Calculated properties

With HSE, we obtain for a Pt interstitial in zinc blende CdS in F-43m a distance from the Pt atom to its nearest neighbour, S (charge +2) of 2.46 Å, a distance from the Pt atom to its nearest neighbour, S (charge +1) of 2.23 Å and a distance from the Pt atom to its nearest neighbour, S (charge 0) of 2.28 Å.